{"formula": "Ag1 K2 Nb1 O4", "sg": "I-4", "xc": "DFT (PBEsol)", "remark": "without LO-TO splitting", "maximum zone-center phonon frequency (no LO-TO splitting) [cm-1]": 795}